| Crystal | Space group | Method | Result |
|---|---|---|---|
| Cu3Au-type Pt₃Pb | - | PBEsol | logarithmic mean energy of the phonons that couple, with spin-orbit coupling 7.2 meV; product of λ and the phonons' mean square energy, with spin-orbit coupling 16 meV² |
| InPb3 | Pm-3m | PBEsol | logarithmic mean energy of the phonons that couple, with spin-orbit coupling 4.3 meV; London penetration depth without defects, with spin-orbit coupling 47 nm; coherence length without defects, with spin-orbit coupling 42 nm; spread of the superconducting gap over the Fermi surface, with spin-orbit coupling 14 %; product of λ and the phonons' mean square energy, with spin-orbit coupling 59 meV² |
| LiLuTl₂ | P4/mmm | PBEsol | logarithmic mean energy of the phonons that couple, with spin-orbit coupling 7.0 meV; London penetration depth without defects, with spin-orbit coupling 45 nm; coherence length without defects, with spin-orbit coupling 1734 nm; product of λ and the phonons' mean square energy, with spin-orbit coupling 55 meV² |